We ran HSE on RuAsSe (space group P2<sub>1</sub>, monoclinic) and found that its computed band gap is 1.69 eV. We ran HSE on La<sub>2</sub>Bi<sub>2</sub>TeSe (space group P4mm, tetragonal) and found that its computed band gap is 0.00 eV. We ran HSE on rutile PdO<sub>2</sub> and found that its computed band gap is 0.43 eV. When MgMnIn<sub>2</sub>Br<sub>6</sub> (space group P-1, triclinic) is calculated with r2SCAN+U+rVV10, the computed band gap is 3.09 eV.